BaSr6PbBe4Ti7O26 in Cm / r2SCAN meta-GGA / E_form: -3.22 eV/atom
Li₃Ti₃Ta₂Co₅Ge₅ in C2 / r2SCAN+rVV10 / incompressibility: 173 GPa